## ScGa7N8 (Cm)
r2SCAN results
a-axis CTE at room temperature: 3.4 ×10⁻⁶ K⁻¹
b-axis CTE at room temperature: 3.9 ×10⁻⁶ K⁻¹
coefficient of thermal expansion (CTE) in the c direction at room temperature: 3.8 ×10⁻⁶ K⁻¹

## Nb5N6 (P63/mcm)
r2SCAN results
a-axis CTE at room temperature: 5.9 ×10⁻⁶ K⁻¹
b-axis CTE at room temperature: 5.9 ×10⁻⁶ K⁻¹
coefficient of thermal expansion (CTE) in the c direction at room temperature: 6.7 ×10⁻⁶ K⁻¹